orthorhombic KH<sub>2</sub>Cl<sub>3</sub> [Pmmn, No. 59] was studied in r2SCAN+rVV10, where its ΔH<sub>f</sub> equals -1.2 eV/atom.

tetragonal ordered Cd<sub>0.5</sub>Zn<sub>0.5</sub>O [I-42d, No. 122] was studied in HSE06, where its calculated VBM–CBM gap equals 1.5 eV.

Within GGA-PBEsol, orthorhombic GaNiMg [Imma, No. 74] is found to have a mean linear thermal expansion coefficient at 300 K (full QHA, PBEsol) of 16.6 ppm/°C, a magnitude ratio of negative to positive mode contributions to the CTE at 300 K (PBEsol) of 0.0 % and a 0 K bulk modulus × (average linear CTE at 300 K)² from PBEsol of 24.7 J/(m³ K²).

Within HSE06, orthorhombic ZrLiCsTe<sub>3</sub> [Cmcm, No. 63] is found to have a calculated lowest direct bandgap of 0.87 eV.

trigonal ordered Cs<sub>0.25</sub>Rb<sub>0.25</sub>Na<sub>0.5</sub>O [P-3m1, No. 164] was studied in the learned potential PET-MAD, at its own relaxed structure and not DFT's, where its volume V after geometry optimisation with a machine-learned force field equals 17.42 Å^3/atom, its ML-potential energy of formation for structures optimised with the same potential equals -1.159 eV/atom and its MLIP energy above competing phases (MLIP-relaxed structures) equals 13 meV per atom.

Within r²SCAN, rhombohedral Pb<sub>8</sub>AuCs<sub>6</sub> [R-3, No. 148] is found to have a magnetic moment per atom of 0.0 μ_B/atom.

Within r2SCAN+rVV10, trigonal BiLu<sub>2</sub>Cl<sub>2</sub> [P-3m1, No. 164] is found to have a spectral width of the hyperbolic region of 0.68 eV, a chroma C* of 1, a lightness in CIE L*a*b* colour space of 55, a colour coordinate a* of 1, a b* (yellowness/blueness) of 1 and a smallest principal plasma frequency ħω_p of 0.90 eV.

Within r²SCAN, rhombohedral AgYS<sub>2</sub> [R-3m, No. 166] is found to have a theoretical density of 5.05 g/cm^3 and an E<sub>coh</sub> per atom of 4.75 eV/atom.

Within GGA-PBEsol, tetragonal TcLaB [P4/nmm, No. 129] is found to have a magnetic moment per atom of 0.0 μ_B/atom.

BiOBr [Pnma] was studied in r2SCAN+rVV10, where its magnetic moment per atom equals 0.0 μ_B/atom.

cubic PtGeTe [P2<sub>1</sub>3, No. 198] was studied in r²SCAN, where its calculated VBM–CBM gap equals 0.4 eV.

hexagonal Ni<sub>4</sub>CaB [P6/mmm, No. 191] was studied in r²SCAN, where its theoretical density equals 6.48 g/cm^3, its energy relative to the most stable decomposition products equals -6 meV per atom, its E<sub>coh</sub> per atom equals 4.76 eV/atom and its DOS(E<sub>F</sub>) equals 0.52 per eV per atom.

monoclinic TiNa<sub>2</sub>O<sub>3</sub> [C2/c, No. 15] was studied in r²SCAN, where its theoretical density equals 2.96 g/cm^3, its energy relative to the most stable decomposition products equals 68 meV per atom and its E<sub>coh</sub> per atom equals 5.15 eV/atom. In the lab, TiNa2O3 (phase not stated) shows a density of 3.19 g/cm³.

MgBeCl4 [I-4] was studied in r2SCAN+rVV10, where its ΔH<sub>f</sub> equals -1.9 eV/atom.

Within GGA-PBEsol, tetragonal PtMgBaK<sub>2</sub> [P4/nmm, No. 129] is found to have a theoretical density of 3.31 g/cm^3 and a DOS(E<sub>F</sub>) of 0.59 per eV per atom.

Within r2SCAN+rVV10, for the best-conducting or the mean polarisation, tetragonal HgCaNa<sub>2</sub> [P4mm, No. 99] is found to have a ħω_p of the lowest plasmon (most conductive polarisation or polarisation average) of 6.90 eV.

rocksalt CaO was studied in r²SCAN, where its magnetic moment per atom equals 0.0 μ_B/atom.

rhombohedral Hg<sub>11</sub>Sr<sub>3</sub>Te<sub>2</sub> [R-3m, No. 166] (wavelength: 633, thickness: 10) was studied in r2SCAN+rVV10, from the optical spectrum, where its intraband plasma frequency equals 4.15 eV.

Within HSE06, monoclinic TaMg<sub>5</sub>O<sub>3</sub>N<sub>3</sub> [Cm, No. 8] is found to have a calculated VBM–CBM gap of 2.1 eV.

monoclinic Sn<sub>2</sub>Hg<sub>3</sub>Rb<sub>2</sub>F<sub>12</sub> [C2/m, No. 12] was studied in r2SCAN+rVV10, where its mean atomic volume equals 18 Å^3/atom.

cubic Pd<sub>6</sub>Y<sub>2</sub>B [Fm-3m, No. 225] was studied in GGA-PBEsol, where its theoretical density equals 9.67 g/cm^3 and its DOS(E<sub>F</sub>) equals 1.11 per eV per atom.

Within r2SCAN+rVV10, Re3SnAs6 [Cmce] is found to have a static ε<sub>r</sub> of 32.

monoclinic SnSr<sub>3</sub>SeS<sub>3</sub> [Cm, No. 8] was studied in a calculation of effective masses (r2SCAN on HSE06's structure, without spin-orbit coupling), where its average effective mass of holes equals 0.17 mₑ, its electron DOS mass equals 0.50 mₑ, its effective electron mass m<sub>n</sub>* in the direction of lowest mass equals 0.07 mₑ, its electron effective mass in the heaviest direction equals 1.08 mₑ, its vertical energy gap from the conduction band edge to the next band up equals 0.18 eV and its hole density-of-states effective mass equals 0.18 mₑ.

Within r²SCAN, monoclinic NbBiSr<sub>2</sub>O<sub>6</sub> [P2<sub>1</sub>/c, No. 14] is found to have a magnetic moment per atom of 0.0 μ_B/atom.